Simulation summary

Formula, Space group, Theory, net spin moment [μB per atom]
LiTi6N7, "R-3, rhombohedral", r²SCAN, 0.00
Mg3CrV2F12, "P-1, triclinic", r²SCAN, 0.00
BaPdC2, P41, r2SCAN+rVV10, 0.00
LiInCl2, "I4/mcm, tetragonal", HSE06+D3, 0.00
Y3Pt3InSb2, "Imm2, orthorhombic", r²SCAN, 0.00
Hf2Nb5Te2, "I4/mmm, tetragonal", r2SCAN+rVV10, 0.00
Rb3Ba2ReO4(AsO4)2, "I4_1/acd, tetragonal", r2SCAN0, 0.00
Ni2PdPtO6, "R3, rhombohedral", r2SCAN+U, 0.00
Hf15TiO32, "R3m, rhombohedral", r²SCAN, 0.00
Be2SiCN4, "I-42m, tetragonal", r²SCAN, 0.00
1T-PtS2, P-3m1, rev-vdW-DF2, 0.00
WMoGe2As2, Cm, HSE, 0.00